Within DFT-PBEsol, trigonal Pb3Zn3S2Se4 in P3m1 is found to have a lowest zone-centre optic mode frequency (negative when imaginary) of -26.17 cm-1. Within DFT-PBEsol, wurtzite cadmium oxide in P6_3mc (uniaxial strain ε = -1% along [11-20]) is found to have a lowest zone-centre optic mode frequency (negative when imaginary) of 52.78 cm-1. Within PET-OMat-S (machine-learned potential), PtNi3SiGe in P-6m2 is found to have a lowest zone-centre optic mode frequency (negative when imaginary) of -60.22 cm-1. Within DFT-PBEsol, Ca4SbBr5 in C2/m is found to have a lowest zone-centre optic mode frequency (negative when imaginary) of 38.01 cm-1.